Computed values

When a Zn atom (neighbours O at 1.94, 1.95 and 2.01 Å; H at 1.61 Å; nearest metal Zn at 2.93 Å; 1.61 Å from the defect) at interstitial H (charge -1; as H on metal; nearest metals Zn at 1.6 Å, Ga at 1.7 Å, Ga at 3.1 Å, Zn at 3.2 Å and Zn at 3.4 Å) in amorphous Ga-Zn oxide (Ga:Zn = 1:5) is calculated with r2SCAN ΔSCF (remark: not checked against measurements; a learned potential made the glass; usually not the lowest form at this charge; without the cell's charged background, about 0.2 eV higher per unit of positive charge), the Zn 2p core-level binding energy shift relative to the Zn average in the defect-free film is 0.04 eV.

We ran r2SCAN ΔSCF on a Zn atom (neighbours O at 1.90, 1.97 and 2.02 Å; H at 1.64 Å; nearest metal Zn at 2.72 Å; 1.64 Å from the defect) at an O vacancy with one H 2.3 Å away (charge -1; as H on metal; the missing O was bonded to 1 In, 1 Ga and 1 Zn; the metals nearest to the vacant site are Ga at 1.6 Å, In at 1.8 Å, Zn at 2.6 Å, Zn at 2.9 Å and Ga at 3.4 Å) in a-InGaZnO (In:Ga:Zn = 2:1:1) (remark: not checked against measurements; a learned potential made the glass; metals trap two of the electrons, and in HSE06 such forms are almost never as stable as charge +1; without the cell's charged background, about 0.2 eV higher per unit of positive charge) and found that its Zn 2p core-level binding energy shift relative to the Zn average in the defect-free film is -0.48 eV.